First-principles data

## Sn–O bond cleavage in Sn(OH)3-OSn(OH)3 (a cluster model of SnO2) by F⁻ in aqueous solution, 6 additional explicit water molecules, 1 M etchant, pathway in which the metal first binds the incoming group
ωB97M-V/C-PCM//B3LYP-D4 results
remark: this method missed its lab check; no saddle was found, so a constrained structure stands in for it; includes the metal's uptake of water; the metal may hold too few waters; forms with a further bridge, which can be much lower, were left out
free energy of the third transition state (Sn-O bond breaking) with respect to the isolated reactants at 25 °C: -73.7 kJ mol⁻¹

## the aqueous cleavage of the Si-Si bond of SiF-Si under the dimer of a nine-atom cage cut from Si(100) and capped with H (a cluster model of silicon) by HF2⁻, 3 further explicit waters, etchant at 1 mol/L, associative path
ωB97M-V/C-PCM//B3LYP-D4 results
remark: this method missed its lab check; no saddle was found, so a constrained structure stands in for it
G(TS3) − ΣG(isolated reactants) for Si–F bond making with H transfer at 25 °C: 67.2 kJ mol⁻¹

## the aqueous cleavage of the Si-O bond of Si(OH)F2-OSi(OH)3 (a cluster model of SiO2) by HF2⁻ with NH4⁺, 3 further explicit waters, etchant at 1 mol/L, its parts already together, associative path
ωB97M-V/C-PCM//B3LYP-D4 results
remark: this method missed its lab check; in ωB97M-V/SMD it lies below a neighboring minimum, so is no barrier from that side
ΔG‡ for H transfer via TS3 measured from the separated reactants at 25 °C: -1.3 kJ mol⁻¹

## the aqueous cleavage of the Si-N bond of Si(NH2)2(OH)-NHSiH3 (a cluster model of silicon nitride) by H2PO4⁻, 3 further explicit waters, etchant at 1 mol/L, associative path
ωB97M-V/C-PCM//B3LYP-D4 results
remark: this method missed its lab check; the vibrations don't confirm a saddle
free energy of the third transition state (Si-N bond breaking) with respect to the isolated reactants at 25 °C: 12.8 kJ mol⁻¹

## aqueous Mo-O scission with HF2⁻ as the etching species (MoO2(OH)-OMoO2OH cluster for MoO3), 3 additional explicit water molecules, 1 M etchant, pathway in which the metal first binds the incoming group
ωB97M-V/C-PCM//B3LYP-D4 results
remark: this method missed its lab check; in ωB97M-V/SMD it lies below a neighboring minimum, so is no barrier from that side; includes the metal's uptake of water; the metal may hold too few waters; forms with a further bridge, which can be much lower, were left out
free energy of the third transition state (Mo-O bond breaking) with respect to the isolated reactants at 25 °C: -26.6 kJ mol⁻¹

## aqueous Ge-Si scission with OH⁻ as the etching species (GeHF2-SiH3 cluster for SiGe), 3 additional explicit H₂O, etchant at 1 mol L⁻¹, associative reaction path
LC-ωPBE-D3(BJ)/SMD//B3LYP-D4 results
remark: this method missed its lab check; in ωB97M-V/SMD it lies below a neighboring minimum, so is no barrier from that side
ΔG‡ for H transfer via TS3 measured from the separated reactants at 25 °C: 89.8 kJ mol⁻¹

## aqueous Si-Sn scission with HF2⁻ as the etching species (SiH3-SnH3 cluster for SiGeSn), 3 additional explicit H₂O, etchant at 1 mol L⁻¹, associative reaction path
ωB97M-V/C-PCM//B3LYP-D4 results
remark: this method missed its lab check; in ωB97M-V/SMD it lies below a neighboring minimum, so is no barrier from that side
G(TS3) − ΣG(isolated reactants) for Si–F bond making with H transfer at 25 °C: 35.6 kJ mol⁻¹

## the aqueous cleavage of the Zr-O bond of Zr(OH)3-OSi(OH)3 (a cluster model of a silicate of Zr) by HCl, 3 further explicit waters, etchant at 1 mol/L, its parts already together, a path on which the metal first binds the new group
r2SCAN-D4/SMD//B3LYP-D4 results
remark: this method missed its lab check; the vibrations don't confirm a saddle; includes the metal's uptake of water; the metal may hold too few waters; forms with a further bridge, which can be much lower, were left out
free energy of the third transition state (Zr-O bond breaking) with respect to the isolated reactants at 25 °C: -9.3 kJ mol⁻¹

## Si–N bond cleavage by aqueous OH⁻ in the silicon nitride cluster model Si(NH2)2F-NH2, 3 additional explicit H₂O, etchant at 1 mol L⁻¹, associative reaction path
DLPNO-CCSD(T)/CBS//B3LYP-D4 plus ωB97M-V/SMD solvation results
remark: this method missed its lab check; in ωB97M-V/SMD it lies below a neighboring minimum, so is no barrier from that side
ΔG‡ for H transfer via TS3 measured from the separated reactants at 25 °C: -3.8 kJ mol⁻¹
TS4 Gibbs energy ΔG referenced to the separate reactants at 25 °C (Si–N bond rupture): -6.2 kJ mol⁻¹

## the aqueous cleavage of the Si-N bond of Si(NH2)2(OH)-NHSiH3 (a cluster model of silicon nitride) by water (helped by F⁻), 3 further explicit waters, etchant at 1 mol/L, associative path
r2SCAN-D4/SMD//B3LYP-D4 results
remark: this method missed its lab check; in ωB97M-V/SMD it lies below a neighboring minimum, so is no barrier from that side
ΔG‡ for H transfer via TS3 measured from the separated reactants at 25 °C: 34.5 kJ mol⁻¹
ΔG‡ of TS4 (H transfer) measured from the separated reactants at 25 °C: 33.7 kJ mol⁻¹

## Si–N bond cleavage by aqueous OH⁻ in the silicon nitride cluster model SiH(OH)2-NHSiH3, 3 additional explicit H₂O, etchant at 1 mol L⁻¹, associative reaction path
ωB97M-V/C-PCM//B3LYP-D4 results
remark: this method missed its lab check; in ωB97M-V/SMD it lies below a neighboring minimum, so is no barrier from that side
free energy of the third transition state (Si-N bond breaking) with respect to the isolated reactants at 25 °C: 31.8 kJ mol⁻¹

## OH⁻-induced Si-Si cleavage of Si(OSiH3)3-SiH3 in water (a cluster model of the Si side of the Si/native oxide interface), 3 additional explicit H₂O, etchant at 1 mol L⁻¹, associative reaction path
LC-ωPBE-D3(BJ)/SMD//B3LYP-D4 results
remark: this method missed its lab check; in ωB97M-V/SMD it lies below a neighboring minimum, so is no barrier from that side
ΔG‡ for H transfer via TS3 measured from the separated reactants at 25 °C: 2.0 kJ mol⁻¹